Relaxed structures from a DFT study of the ligand transfer O* + MoF6 → O-MoF5* + F*, which hands F to a top Hf atom (originally bonded to 5 O) on bare amorphous HfO2

They can include metastable forms and reference structures, such as a clean host or a free molecule. Learned potentials proposed many of the starting structures, and made any amorphous part.

A slab (F6H6Hf28MoO59), relaxed in r2SCAN+rVV10 with the first 49 atoms held:
100
Lattice="11.0452 0 0 -0.3012 10.8186 0 0 0 27.5" pbc="T T F"
H 3.936 6.808 6
O 4.147 7.473 6.655
H 0.503 1.544 7.021
H 2.618 3.776 7.005
O 1.034 0.885 7.479
O 1.971 3.436 7.627
H 6.892 8.544 7.691
O 1.544 9.102 7.869
O 9.528 8.735 8.066
Hf 3.057 7.979 8.209
H 4.377 10.627 8.22
O 2.018 6.307 8.3
O 4.565 9.685 8.312
O 6.901 8.257 8.61
Hf -0.088 9.996 8.559
O 10.165 4.413 8.75
Hf 2.333 1.742 8.914
O 4.261 1.958 8.916
Hf 1.026 4.792 8.981
H 6.879 6.044 8.958
O 9.872 0.572 9.287
O 6.962 5.309 9.578
O 7.571 2.533 9.751
Hf 8.725 8.243 9.782
O 1.72 0.124 9.932
Hf 5.617 9.168 10.042
O 1.548 3.061 10.13
Hf 8.717 4.309 10.109
O 3.958 7.954 10.117
Hf 5.618 2.347 10.356
O 9.403 6.454 10.389
O 10.53 9.066 10.431
O 5.564 0.263 10.567
Hf 8.797 1.012 10.78
O 7.66 9.826 10.836
O 0.983 5.385 10.872
O 5.046 4.194 10.951
O 6.887 7.56 10.973
O 9.74 2.813 11.215
Hf 6.206 5.764 11.69
O 1.466 8.172 11.661
Hf 0.733 10.249 11.7
Hf -0.152 6.857 11.828
Hf 0.517 3.438 11.92
O 7.726 4.499 11.956
O 4.279 2.079 12.061
O 6.846 1.814 12.203
Hf 3.387 7.977 12.179
O 5.192 9.052 12.168
O 10.014 0.186 12.215
O 1.039 1.516 12.39
O 4.199 6.121 12.389
O 10.271 5.024 12.594
O 2.847 10.196 12.58
Hf 5.116 0.29 12.683
O 9.381 8.109 12.718
Hf 4.009 3.954 12.763
Hf 7.342 8.66 12.754
O 2.044 4.131 13.204
O 6.804 6.801 13.412
O 6.66 10.438 13.535
Hf 7.493 3.15 13.575
O 0.429 9.901 13.705
O 5.723 4.192 13.822
O 0.386 6.858 13.867
Hf 10.743 1.041 13.975
O 8.842 1.752 14.212
O -0.074 3.124 14.22
O 2.891 8.084 14.219
O 3.722 2.832 14.531
Hf 10.302 5.121 14.568
O 4.486 0.137 14.703
Hf 10.094 8.612 14.673
O 8.305 4.718 14.829
O 7.938 8.652 14.829
Hf 2.224 10.079 14.824
Hf 1.843 3.182 15.106
Hf 7.885 0.129 15.194
O 1.51 1.162 15.158
O 6.6 2.021 15.202
O 9.575 10.513 15.332
Hf 7.562 6.635 15.366
Hf 1.758 6.963 15.435
O 9.565 6.811 15.538
O 3.595 5.748 15.624
O 0.95 5.032 15.711
F 5.534 7.306 15.75
O 0.756 8.598 15.84
Hf 5.096 3.087 15.916
O 2.968 9.783 16.645
O 6.535 10.317 16.705
Hf 4.635 10.757 16.65
F 2.913 3.467 16.796
O 5.677 4.876 16.86
Mo 4.49 6.18 17.078
O 4.793 1.756 17.272
F 7.453 6.654 17.295
F 2.614 7.085 17.342
F 4.928 7.688 18.053
F 3.874 5.336 18.576

A slab (F6H6Hf28MoO59), relaxed in r2SCAN+rVV10 with the first 49 atoms held:
100
Lattice="11.0452 0 0 -0.3012 10.8186 0 0 0 27.5" pbc="T T F"
H 3.936 6.808 6
O 4.147 7.473 6.655
H 0.503 1.544 7.021
H 2.618 3.776 7.005
O 1.034 0.885 7.479
O 1.971 3.436 7.627
H 6.892 8.544 7.691
O 1.544 9.102 7.869
O 9.528 8.735 8.066
Hf 3.057 7.979 8.209
H 4.377 10.627 8.22
O 2.018 6.307 8.3
O 4.565 9.685 8.312
O 6.901 8.257 8.61
Hf -0.088 9.996 8.559
O 10.165 4.413 8.75
Hf 2.333 1.742 8.914
O 4.261 1.958 8.916
Hf 1.026 4.792 8.981
H 6.879 6.044 8.958
O 9.872 0.572 9.287
O 6.962 5.309 9.578
O 7.571 2.533 9.751
Hf 8.725 8.243 9.782
O 1.72 0.124 9.932
Hf 5.617 9.168 10.042
O 1.548 3.061 10.13
Hf 8.717 4.309 10.109
O 3.958 7.954 10.117
Hf 5.618 2.347 10.356
O 9.403 6.454 10.389
O 10.53 9.066 10.431
O 5.564 0.263 10.567
Hf 8.797 1.012 10.78
O 7.66 9.826 10.836
O 0.983 5.385 10.872
O 5.046 4.194 10.951
O 6.887 7.56 10.973
O 9.74 2.813 11.215
Hf 6.206 5.764 11.69
O 1.466 8.172 11.661
Hf 0.733 10.249 11.7
Hf -0.152 6.857 11.828
Hf 0.517 3.438 11.92
O 7.726 4.499 11.956
O 4.279 2.079 12.061
O 6.846 1.814 12.203
Hf 3.387 7.977 12.179
O 5.192 9.052 12.168
O 9.966 0.197 12.28
O 4.161 6.141 12.318
O 1.014 1.5 12.38
O 10.314 5.044 12.613
O 2.825 10.206 12.591
Hf 5.127 0.302 12.689
Hf 3.982 3.97 12.727
Hf 7.376 8.717 12.744
O 9.412 8.086 12.811
O 2.014 4.14 13.158
O 6.763 6.891 13.416
Hf 7.449 3.126 13.626
O 5.755 4.431 13.62
O 6.665 10.449 13.57
O 0.466 9.928 13.704
O 0.476 6.842 13.933
Hf 10.785 1.061 14.026
O -0.026 3.131 14.224
O 3.049 8.112 14.235
O 8.779 1.683 14.361
O 3.811 2.904 14.498
Hf 10.394 5.153 14.607
O 4.455 0.22 14.662
O 8.395 4.712 14.682
Hf 2.254 10.082 14.736
Hf 10.246 8.541 14.772
O 7.947 8.667 14.917
Hf 1.964 3.318 15.04
O 1.608 1.229 15.127
O 6.302 2.513 15.229
Hf 7.569 6.529 15.205
Hf 7.73 10.779 15.223
O 3.393 5.259 15.303
O 9.734 10.457 15.408
Hf 2.077 6.832 15.475
Hf 5.068 4.228 15.733
O 9.57 6.779 15.655
O 0.979 8.621 15.777
O 0.944 4.989 15.851
O 6.251 5.733 16.335
Hf 5.102 1.175 16.355
O 6.835 0.289 16.668
O 2.985 10.233 16.765
O 4.422 2.913 17.055
F 2.988 7.505 17.105
F 4.967 8.91 17.859
F 4.795 0.428 18.331
F 1.527 9.117 18.446
Mo 3.315 9.536 18.393
F 3.471 8.099 19.543
F 2.927 10.553 19.856

A slab (F6H6Hf28MoO59), relaxed in r2SCAN+rVV10 with the first 49 atoms held:
100
Lattice="11.0452 0 0 -0.3012 10.8186 0 0 0 27.5" pbc="T T F"
H 3.936 6.808 6
O 4.147 7.473 6.655
H 0.503 1.544 7.021
H 2.618 3.776 7.005
O 1.034 0.885 7.479
O 1.971 3.436 7.627
H 6.892 8.544 7.691
O 1.544 9.102 7.869
O 9.528 8.735 8.066
Hf 3.057 7.979 8.209
H 4.377 10.627 8.22
O 2.018 6.307 8.3
O 4.565 9.685 8.312
O 6.901 8.257 8.61
Hf -0.088 9.996 8.559
O 10.165 4.413 8.75
Hf 2.333 1.742 8.914
O 4.261 1.958 8.916
Hf 1.026 4.792 8.981
H 6.879 6.044 8.958
O 9.872 0.572 9.287
O 6.962 5.309 9.578
O 7.571 2.533 9.751
Hf 8.725 8.243 9.782
O 1.72 0.124 9.932
Hf 5.617 9.168 10.042
O 1.548 3.061 10.13
Hf 8.717 4.309 10.109
O 3.958 7.954 10.117
Hf 5.618 2.347 10.356
O 9.403 6.454 10.389
O 10.53 9.066 10.431
O 5.564 0.263 10.567
Hf 8.797 1.012 10.78
O 7.66 9.826 10.836
O 0.983 5.385 10.872
O 5.046 4.194 10.951
O 6.887 7.56 10.973
O 9.74 2.813 11.215
Hf 6.206 5.764 11.69
O 1.466 8.172 11.661
Hf 0.733 10.249 11.7
Hf -0.152 6.857 11.828
Hf 0.517 3.438 11.92
O 7.726 4.499 11.956
O 4.279 2.079 12.061
O 6.846 1.814 12.203
Hf 3.387 7.977 12.179
O 5.192 9.052 12.168
O 9.965 0.201 12.286
O 4.161 6.14 12.311
O 1.016 1.5 12.391
O 10.318 5.042 12.617
O 2.82 10.19 12.587
Hf 5.145 0.309 12.673
Hf 3.976 3.973 12.725
O 9.415 8.086 12.811
Hf 7.38 8.714 12.75
O 2.007 4.136 13.165
O 6.764 6.892 13.429
Hf 7.444 3.138 13.633
O 5.75 4.437 13.612
O 6.663 10.448 13.575
O 0.47 9.925 13.709
O 0.47 6.844 13.941
Hf 10.784 1.056 14.037
O -0.028 3.123 14.241
O 3.035 8.096 14.22
O 8.768 1.681 14.368
O 3.808 2.919 14.499
O 4.418 0.317 14.595
Hf 10.383 5.149 14.61
O 8.388 4.73 14.676
Hf 2.29 10.071 14.711
Hf 10.248 8.553 14.78
O 7.963 8.682 14.914
Hf 1.964 3.311 15.052
O 1.628 1.214 15.155
O 6.299 2.548 15.243
Hf 7.559 6.551 15.234
Hf 7.713 10.782 15.232
O 3.396 5.293 15.286
O 9.728 10.466 15.42
Hf 2.05 6.828 15.457
Hf 5.06 4.256 15.735
O 9.567 6.785 15.659
O 0.985 8.633 15.799
O 0.941 4.987 15.852
Hf 5.049 1.222 16.316
O 6.304 5.668 16.371
O 6.756 0.284 16.637
F 5.4 8.321 16.639
O 3.427 9.86 16.565
O 4.366 2.949 17.041
F 2.939 7.454 17.141
Mo 4.278 9.092 17.951
F 4.589 0.401 18.227
F 4.56 7.498 18.845
F 5.812 9.576 18.814
F 2.881 9.259 19.11

A slab (F6H6Hf28MoO59), relaxed in r2SCAN+rVV10 with the first 49 atoms held:
100
Lattice="11.0452 0 0 -0.3012 10.8186 0 0 0 27.5" pbc="T T F"
H 3.936 6.808 6
O 4.147 7.473 6.655
H 0.503 1.544 7.021
H 2.618 3.776 7.005
O 1.034 0.885 7.479
O 1.971 3.436 7.627
H 6.892 8.544 7.691
O 1.544 9.102 7.869
O 9.528 8.735 8.066
Hf 3.057 7.979 8.209
H 4.377 10.627 8.22
O 2.018 6.307 8.3
O 4.565 9.685 8.312
O 6.901 8.257 8.61
Hf -0.088 9.996 8.559
O 10.165 4.413 8.75
Hf 2.333 1.742 8.914
O 4.261 1.958 8.916
Hf 1.026 4.792 8.981
H 6.879 6.044 8.958
O 9.872 0.572 9.287
O 6.962 5.309 9.578
O 7.571 2.533 9.751
Hf 8.725 8.243 9.782
O 1.72 0.124 9.932
Hf 5.617 9.168 10.042
O 1.548 3.061 10.13
Hf 8.717 4.309 10.109
O 3.958 7.954 10.117
Hf 5.618 2.347 10.356
O 9.403 6.454 10.389
O 10.53 9.066 10.431
O 5.564 0.263 10.567
Hf 8.797 1.012 10.78
O 7.66 9.826 10.836
O 0.983 5.385 10.872
O 5.046 4.194 10.951
O 6.887 7.56 10.973
O 9.74 2.813 11.215
Hf 6.206 5.764 11.69
O 1.466 8.172 11.661
Hf 0.733 10.249 11.7
Hf -0.152 6.857 11.828
Hf 0.517 3.438 11.92
O 7.726 4.499 11.956
O 4.279 2.079 12.061
O 6.846 1.814 12.203
Hf 3.387 7.977 12.179
O 5.192 9.052 12.168
O 9.908 0.156 12.29
O 0.949 1.469 12.317
O 4.159 6.136 12.3
O 10.323 5.03 12.614
O 2.823 10.218 12.584
Hf 5.11 0.293 12.702
Hf 7.385 8.736 12.736
Hf 4.011 3.968 12.781
O 9.405 8.062 12.826
O 2.05 4.002 13.168
O 6.774 6.915 13.406
Hf 7.531 3.155 13.57
O 5.804 4.455 13.591
O 6.636 10.445 13.61
O 0.453 9.884 13.678
O 0.486 6.829 13.916
Hf 10.743 1.038 13.985
O -0.051 3.105 14.23
O 3.076 8.135 14.234
O 8.76 1.655 14.36
Hf 10.438 5.142 14.607
O 4.412 0.197 14.742
O 3.887 2.856 14.679
O 8.43 4.745 14.676
Hf 2.242 10.049 14.706
Hf 10.283 8.539 14.781
O 1.584 1.176 14.926
O 7.976 8.685 14.926
Hf 1.956 3.192 15.102
O 3.505 5.333 15.072
O 6.423 2.67 15.185
Hf 7.652 6.588 15.172
Hf 7.72 10.777 15.252
O 9.745 10.46 15.421
Hf 2.125 6.767 15.465
Hf 5.173 4.444 15.707
O 9.639 6.786 15.678
O 1.015 4.94 15.809
O 1.028 8.609 15.77
Hf 5.176 1.488 16.2
O 6.307 5.946 16.348
O 6.758 0.376 16.638
O 2.17 10.633 16.881
F 2.171 2.395 17.147
O 4.813 3.205 17.143
F 2.805 7.078 17.219
F 4.288 0.817 18.082
Mo 2.312 0.749 18.317
F 0.503 0.897 18.438
F 2.088 10.232 19.532
F 2.753 2.029 19.576

A slab (F6H6Hf28MoO59), relaxed in r2SCAN+rVV10 with the first 49 atoms held:
100
Lattice="11.0452 0 0 -0.3012 10.8186 0 0 0 27.5" pbc="T T F"
H 3.936 6.808 6
O 4.147 7.473 6.655
H 0.503 1.544 7.021
H 2.618 3.776 7.005
O 1.034 0.885 7.479
O 1.971 3.436 7.627
H 6.892 8.544 7.691
O 1.544 9.102 7.869
O 9.528 8.735 8.066
Hf 3.057 7.979 8.209
H 4.377 10.627 8.22
O 2.018 6.307 8.3
O 4.565 9.685 8.312
O 6.901 8.257 8.61
Hf -0.088 9.996 8.559
O 10.165 4.413 8.75
Hf 2.333 1.742 8.914
O 4.261 1.958 8.916
Hf 1.026 4.792 8.981
H 6.879 6.044 8.958
O 9.872 0.572 9.287
O 6.962 5.309 9.578
O 7.571 2.533 9.751
Hf 8.725 8.243 9.782
O 1.72 0.124 9.932
Hf 5.617 9.168 10.042
O 1.548 3.061 10.13
Hf 8.717 4.309 10.109
O 3.958 7.954 10.117
Hf 5.618 2.347 10.356
O 9.403 6.454 10.389
O 10.53 9.066 10.431
O 5.564 0.263 10.567
Hf 8.797 1.012 10.78
O 7.66 9.826 10.836
O 0.983 5.385 10.872
O 5.046 4.194 10.951
O 6.887 7.56 10.973
O 9.74 2.813 11.215
Hf 6.206 5.764 11.69
O 1.466 8.172 11.661
Hf 0.733 10.249 11.7
Hf -0.152 6.857 11.828
Hf 0.517 3.438 11.92
O 7.726 4.499 11.956
O 4.279 2.079 12.061
O 6.846 1.814 12.203
Hf 3.387 7.977 12.179
O 5.192 9.052 12.168
O 9.847 0.156 12.329
O 0.891 1.446 12.335
O 4.139 6.108 12.26
O 2.818 10.172 12.504
Hf 5.127 0.279 12.624
O 10.338 5.012 12.607
Hf 3.957 4.057 12.668
Hf 7.385 8.723 12.74
O 9.396 8.044 12.829
O 2.084 3.704 13.198
O 6.728 6.875 13.404
O 5.687 4.327 13.631
O 6.656 10.429 13.585
Hf 7.441 3.082 13.691
O 0.449 9.884 13.717
O 0.476 6.802 13.887
Hf 10.718 1.018 14.027
O 3.118 8.093 14.227
O 10.931 3.097 14.297
O 8.697 1.631 14.445
O 4.438 0.285 14.492
O 8.375 4.72 14.646
Hf 10.391 5.123 14.598
O 3.427 5.046 14.834
Hf 10.285 8.525 14.785
Hf 2.288 10.066 14.827
O 7.921 8.638 14.919
O 1.531 1.174 15.041
Hf 1.91 3.205 15.202
Hf 7.591 6.55 15.175
Hf 7.649 10.719 15.279
O 6.332 2.675 15.386
Hf 2.13 6.76 15.408
O 9.685 10.407 15.439
O 3.783 2.638 15.692
Hf 5.103 4.282 15.694
O 9.584 6.756 15.653
O 0.986 4.98 15.793
O 1.032 8.495 15.796
Hf 4.79 0.907 16.34
O 6.225 5.81 16.288
O 6.594 0.112 16.634
O 3.071 10.445 16.628
F 3.063 6.835 17.063
F 1.934 2.993 17.474
F 4.368 4.273 17.733
O 4.162 1.872 18.276
Mo 3.219 3.151 18.956
F 2.403 4.805 19.123
F 2.044 2.224 19.974
F 4.312 3.531 20.355

A slab (F6H6Hf28MoO59), relaxed in r2SCAN+rVV10 with the first 49 atoms held:
100
Lattice="11.0452 0 0 -0.3012 10.8186 0 0 0 27.5" pbc="T T F"
H 3.936 6.808 6
O 4.147 7.473 6.655
H 0.503 1.544 7.021
H 2.618 3.776 7.005
O 1.034 0.885 7.479
O 1.971 3.436 7.627
H 6.892 8.544 7.691
O 1.544 9.102 7.869
O 9.528 8.735 8.066
Hf 3.057 7.979 8.209
H 4.377 10.627 8.22
O 2.018 6.307 8.3
O 4.565 9.685 8.312
O 6.901 8.257 8.61
Hf -0.088 9.996 8.559
O 10.165 4.413 8.75
Hf 2.333 1.742 8.914
O 4.261 1.958 8.916
Hf 1.026 4.792 8.981
H 6.879 6.044 8.958
O 9.872 0.572 9.287
O 6.962 5.309 9.578
O 7.571 2.533 9.751
Hf 8.725 8.243 9.782
O 1.72 0.124 9.932
Hf 5.617 9.168 10.042
O 1.548 3.061 10.13
Hf 8.717 4.309 10.109
O 3.958 7.954 10.117
Hf 5.618 2.347 10.356
O 9.403 6.454 10.389
O 10.53 9.066 10.431
O 5.564 0.263 10.567
Hf 8.797 1.012 10.78
O 7.66 9.826 10.836
O 0.983 5.385 10.872
O 5.046 4.194 10.951
O 6.887 7.56 10.973
O 9.74 2.813 11.215
Hf 6.206 5.764 11.69
O 1.466 8.172 11.661
Hf 0.733 10.249 11.7
Hf -0.152 6.857 11.828
Hf 0.517 3.438 11.92
O 7.726 4.499 11.956
O 4.279 2.079 12.061
O 6.846 1.814 12.203
Hf 3.387 7.977 12.179
O 5.192 9.052 12.168
O 9.908 0.156 12.29
O 0.949 1.469 12.317
O 4.159 6.136 12.3
O 10.323 5.03 12.614
O 2.823 10.218 12.583
Hf 5.109 0.293 12.703
Hf 7.384 8.736 12.736
Hf 4.01 3.968 12.78
O 9.405 8.062 12.826
O 2.049 4.002 13.169
O 6.774 6.915 13.406
Hf 7.531 3.155 13.57
O 5.804 4.455 13.591
O 6.635 10.445 13.611
O 0.453 9.884 13.678
O 0.486 6.829 13.916
Hf 10.743 1.038 13.984
O -0.051 3.105 14.23
O 3.076 8.135 14.234
O 8.76 1.655 14.36
Hf 10.437 5.142 14.607
O 4.411 0.197 14.742
O 3.886 2.857 14.678
O 8.43 4.745 14.676
Hf 2.24 10.049 14.707
Hf 10.282 8.54 14.781
O 1.584 1.176 14.926
O 7.977 8.685 14.926
Hf 1.956 3.192 15.101
O 3.505 5.334 15.074
O 6.422 2.668 15.185
Hf 7.652 6.588 15.172
Hf 7.72 10.777 15.253
O 9.745 10.46 15.421
Hf 2.124 6.767 15.466
Hf 5.173 4.444 15.707
O 9.639 6.786 15.678
O 1.015 4.94 15.809
O 1.027 8.61 15.771
Hf 5.177 1.487 16.201
O 6.307 5.945 16.348
O 6.757 0.375 16.639
O 2.172 10.632 16.883
F 2.17 2.393 17.15
O 4.813 3.204 17.143
F 2.802 7.079 17.22
F 4.286 0.819 18.084
Mo 2.311 0.747 18.318
F 0.502 0.894 18.436
F 2.088 10.231 19.534
F 2.748 2.027 19.58

A slab (F6H6Hf28MoO59), relaxed in r2SCAN+rVV10 with the first 49 atoms held:
100
Lattice="11.0452 0 0 -0.3012 10.8186 0 0 0 27.5" pbc="T T F"
H 3.936 6.808 6
O 4.147 7.473 6.655
H 0.503 1.544 7.021
H 2.618 3.776 7.005
O 1.034 0.885 7.479
O 1.971 3.436 7.627
H 6.892 8.544 7.691
O 1.544 9.102 7.869
O 9.528 8.735 8.066
Hf 3.057 7.979 8.209
H 4.377 10.627 8.22
O 2.018 6.307 8.3
O 4.565 9.685 8.312
O 6.901 8.257 8.61
Hf -0.088 9.996 8.559
O 10.165 4.413 8.75
Hf 2.333 1.742 8.914
O 4.261 1.958 8.916
Hf 1.026 4.792 8.981
H 6.879 6.044 8.958
O 9.872 0.572 9.287
O 6.962 5.309 9.578
O 7.571 2.533 9.751
Hf 8.725 8.243 9.782
O 1.72 0.124 9.932
Hf 5.617 9.168 10.042
O 1.548 3.061 10.13
Hf 8.717 4.309 10.109
O 3.958 7.954 10.117
Hf 5.618 2.347 10.356
O 9.403 6.454 10.389
O 10.53 9.066 10.431
O 5.564 0.263 10.567
Hf 8.797 1.012 10.78
O 7.66 9.826 10.836
O 0.983 5.385 10.872
O 5.046 4.194 10.951
O 6.887 7.56 10.973
O 9.74 2.813 11.215
Hf 6.206 5.764 11.69
O 1.466 8.172 11.661
Hf 0.733 10.249 11.7
Hf -0.152 6.857 11.828
Hf 0.517 3.438 11.92
O 7.726 4.499 11.956
O 4.279 2.079 12.061
O 6.846 1.814 12.203
Hf 3.387 7.977 12.179
O 5.192 9.052 12.168
O 10.001 0.177 12.211
O 1.037 1.503 12.373
O 4.207 6.106 12.406
O 10.297 5.046 12.609
O 2.855 10.169 12.562
Hf 5.133 0.286 12.68
O 9.392 8.106 12.715
Hf 7.36 8.693 12.748
Hf 4.056 3.966 12.771
O 2.076 4.023 13.151
O 6.862 6.804 13.392
O 6.647 10.454 13.544
Hf 7.556 3.144 13.553
O 5.794 4.175 13.729
O 0.423 9.917 13.684
Hf 10.748 1.017 13.964
O 0.386 6.874 13.952
O 10.956 3.134 14.146
O 8.863 1.719 14.192
O 2.88 8.063 14.253
Hf 10.344 5.171 14.585
O 4.453 0.258 14.656
Hf 10.101 8.61 14.685
O 8.376 4.725 14.756
O 7.954 8.701 14.808
Hf 2.248 10.022 14.769
O 3.733 3.41 14.885
Hf 1.781 3.188 15.006
O 1.538 1.199 15.132
Hf 7.906 0.131 15.204
O 6.683 2.12 15.255
Hf 7.532 6.623 15.297
O 9.601 10.524 15.352
O 9.538 6.817 15.603
F 5.601 7.537 15.591
O 1.051 4.946 15.707
Hf 1.723 7.028 15.717
O 0.756 8.734 15.809
Hf 5.331 3.347 16.022
O 6.2 5.278 16.266
Hf 4.894 0.083 16.61
O 3.61 6.475 16.604
O 3.001 9.802 16.601
O 6.505 10.495 16.725
O 4.618 1.924 17.152
Mo 5.172 6.483 17.316
F 7.202 7.126 17.342
F 1.295 6.868 17.582
F 4.551 4.489 17.67
F 5.003 8.269 17.847
F 5.343 6.214 19.112
